lithium chloride, slab cut parallel to the (110) plane, approximately 12 Å thick / hybrid DFT (HSE06) / EA: 1.76 eV
zirconium disulfide [R3̄m], freestanding sheet, 3 layers thick / HSE06+D3 / EA: 5.21 eV
Pb2 Se1 Sn1 Te2 (112̄0) surface [P3m1], thickness t = 4.4 Å / DFT (r2SCAN) / EA: 3.44 eV
Cd1 K2 S4 Sn1 (100) surface [I4̄2m], thickness t = 15.4 Å / HSE12s / EA: 3.41 eV
Cs4TlCl5 [I4], (110) surface, 22.7 Å film / DFT (r2SCAN) / EA: 0.57 eV
Cd6 S1 Se5 (101̄0) surface [P31m], thickness t = 19.2 Å / HSE12s / EA: 4.34 eV
BaYAgSe3 [Cmcm], (110) surface, 8.1 Å film / DFT (PBEsol) / EA: 3.03 eV
Br1 H3 O1 [R3m], freestanding sheet, 1 ML / HSEsol (remark: doubtful) / EA: 2.11 eV
SrPbSe2 [R-3m], (11-20) surface, 6.5 Å film / DFT (LDA) / EA: 3.57 eV
Ba1 Cu1 Ge1 Sr1, slab cut parallel to the (112̄0) plane, ~9 Å thick, indexed on the ordered crystal's axes, outermost Ba replaced by Ca / DFT (r2SCAN) / EA: 2.96 eV
Cd1 Pb2 Sn1 Te4 (112̄0) surface [R3m], thickness t = 11.2 Å / MS1 / EA: 4.03 eV
red lead (100) surface [Pbam], thickness t = 13.6 Å / HISS / EA: 4.29 eV
Cd1 Hg1 Se1 Te1 (010) surface [Pmc2₁], thickness t = 7.7 Å / hybrid DFT (HSE06) / EA: 3.94 eV
Nb3TeCl7 [P-3m1], sheet, 2 layers / vdW-DF2 / EA: 4.81 eV
Cd1 Te5 Zn4 (100) surface [I4̄], thickness t = 9.7 Å / HISS+SOC / EA: 3.56 eV
Li1 Lu1 S1 Te1 (112̄0) surface [P3m1], thickness t = 12.2 Å / HISS+SOC / EA: 2.72 eV
O4 Sc4 Se4 Ti1 (100) surface [C2/m], thickness t = 13.1 Å / HSE12s (remark: doubtful) / EA: 3.81 eV
AuAlS2 [C2/c], (001) surface, 5.8 Å film / rev-vdW-DF2 / EA: 4.05 eV
astatine [Cmce], freestanding sheet, 4 layers thick / r²SCAN+D3(BJ)-ATM / EA: 5.01 eV
BiSeBr, sheet / hybrid DFT (HSE06) (remark: doubtful) / EA: 4.48 eV
Au1 In1 Se3 Sn1 (110) surface [Cmcm], thickness t = 11.5 Å / r²SCAN+D3(BJ)-ATM / EA: 4.75 eV
Cd1 Hg1 S2 (100) surface [Pna2₁], thickness t = 7.2 Å / TASK / EA: 3.82 eV
Cu2 Ge1 Te4 Tl2 (110) surface [Fmm2], thickness t = 12.4 Å / hybrid DFT (HSE06) / EA: 4.15 eV
Br2 Fr5 I3 (110) surface [C2/m], thickness t = 10.1 Å / DFT (PBEsol) / EA: 1.82 eV
C4 Hf2 Si1 Zr1 (112̄0) surface [P3m1], thickness t = 3.5 Å / hybrid DFT (HSE06) / EA: 2.38 eV
Ag2 Se3 Si1 (010) surface [P2₁/c], thickness t = 10.3 Å / DFT (r2SCAN) / EA: 3.76 eV
Sb2SSeTe, neutral Se vacancy in a sheet, 20-atom cell / DFT (r2SCAN) (remark: doubtful) / EA: 4.28 eV
CaWO4 [I41/a], (101) surface, 9.5 Å film / DFT (PBEsol) / EA: 1.84 eV
PdRhSe3 [R-3], (10-10) surface, 3.7 Å film / DFT (r2SCAN) / EA: 4.91 eV
Cd3 S1 Se1 Te1 (010) surface [Cc], thickness t = 3.8 Å / DFT (LDA) / EA: 4.02 eV
CoPTe [P21/c], (010) surface, 11.5 Å film / DFT (r2SCAN) / EA: 4.83 eV
Sn2PtS5Se [Cm], sheet, 1 layer / HSE06+D3(BJ) (remark: doubtful) / EA: 4.49 eV